Computed values

formula; space group; theory; volume [Å³ per atom]
BaAc2PtO5; C2/m; r2SCAN meta-GGA; 18.1
Ra3BaPt2; P-4m2; r2SCAN meta-GGA; 40.3
K3Na3(NO2)Br5; P-1; r2SCAN meta-GGA; 26.5
Zr3Pt3Sb4; I-43d; r2SCAN meta-GGA; 21.1
PbZn19Sn2S19; P3m1; r2SCAN meta-GGA; 20.6
SrCaBi; I4/mmm; r²SCAN+rVV10; 35.6
SbSCl; C2/m; r²SCAN+D4; 25.8
Na5As2H; P4mm; DFT (PBEsol); 22.1